Within PBEsol, As-site Sn (SnAs) in KHgAs [P6₃/mmc, #194] (5.56% Sn) is found to have a lattice constant a of 4.534 Å, a lattice constant c of 10.03 Å, a mean distance from the doped site to its 3 nearest neighbours of 2.698 Å and a change in volume per atom of 1.264 %.
Experimentally, GeO2 (P3121) has a = 4.987, c = 5.652 Å (α-quartz type, 299 K) and a density of 4.23 g/cm³ (trigonal, C8 type). Within PBEsol, alpha-quartz GeO₂ is found to have a lattice constant a of 4.988 Å, a lattice constant c of 5.691 Å, a density of 4.251 g/cm³, a mean distance to the nearest neighbour of 1.752 Å and a shortest distance between two atoms of 1.752 Å.
S-site P (PS) (site 4 of 7) in W₂Mo₂S₇Se [P3m1, #156] (4.76% P) was studied in r2SCAN+D3(BJ), where its lattice constant a equals 3.193 Å, its lattice constant c equals 24.60 Å, its mean distance from the doped site to its 3 nearest neighbours equals 2.402 Å and its change in volume per atom equals -0.599 %.
ordered In₀.₂Al₀.₈P [Cm, #8] was studied in PBE, where its lattice constant a equals 6.842 Å, its lattice constant b equals 3.960 Å, its lattice constant c equals 16.31 Å, its density equals 2.865 g/cm³, its mean distance to the nearest neighbour equals 2.394 Å and its mean distance from In to its 4 nearest neighbours equals 2.516 Å.